Crystal	Functional	Remark	Result
bimolecular gas-phase insertion step SiF2 + AlF3 → Al(SiF3)F2	collision theory for hard spheres 5 Å across	not checked against measurements; no saddle was found, and the real rate may be far lower; may be far slower at low pressure	log10 of an upper bound on the high-pressure-limit rate coefficient in cm³ molecule⁻¹ s⁻¹ at 100 °C -9.4; log10 of an upper bound on the high-pressure-limit rate coefficient in cm³ molecule⁻¹ s⁻¹ at 200 °C -9.4; log10 of an upper bound on the high-pressure-limit rate coefficient in cm³ molecule⁻¹ s⁻¹ at 300 °C -9.3; log10 of an upper bound on the high-pressure-limit rate coefficient in cm³ molecule⁻¹ s⁻¹ at 400 °C -9.3
Ni(CH2CHCH2)Cp + AlH(CH3)2 → NiHCp + Al(CH2CHCH2)(CH3)2 (ligand exchange, gas phase)	collision-limit rate theory on ωB97M-V//ωB97X-D3(BJ)	not checked against measurements; no saddle was found, and the real rate may be far lower; needs a change of spin, so may be far slower	upper bound on log10(k∞/cm³ molecule⁻¹ s⁻¹) on the triplet surface at 100 °C -18.3; upper bound on log10(k∞/cm³ molecule⁻¹ s⁻¹) on the triplet surface at 200 °C -16.0; upper bound on log10(k∞/cm³ molecule⁻¹ s⁻¹) on the triplet surface at 300 °C -14.4; upper bound on log10(k∞/cm³ molecule⁻¹ s⁻¹) on the triplet surface at 400 °C -13.3